DFT results

Task: estimate the r²SCAN result for AuSn (space group P63/mmc) (NiAs-type structure, in shear on (0001) along [2-1-10], other stresses relaxed).
Answer: min. phonon freq. (14% shear strain, small-supercell q-points, excl. Γ acoustic modes, imaginary if < 0) 0.82 THz

Task: estimate the r²SCAN result for Al₃Sc (scandium trialuminide) (space group Pm3̄m) (L12 structure, under a constant hydrostatic pressure of 4 GPa, in tension along [100], other stresses relaxed, stress and strain counted from the hydrostatic state) (remark: past the first instability in r2SCAN).
Answer: lowest phonon frequency at 15% tensile strain (small-supercell wavevectors, translational modes excluded, negative if imaginary) -1.17 THz and lowest phonon frequency at 25% tensile strain (small-supercell wavevectors, translational modes excluded, negative if imaginary) -5.11 THz